According to HSE06 with spin–orbit coupling, mobile holes (h⁺) in trigonal IrSF in #156 has a Seebeck coefficient at 900 K (doping 1e+18 per cm³) of 680 μV/K, a Seebeck coefficient at 900 K (doping 1e+19 per cm³) of 482 μV/K, a Seebeck coefficient at 900 K (doping 1e+20 per cm³) of 288 μV/K and a Seebeck coefficient at 900 K (doping 1e+21 per cm³) of 124 μV/K.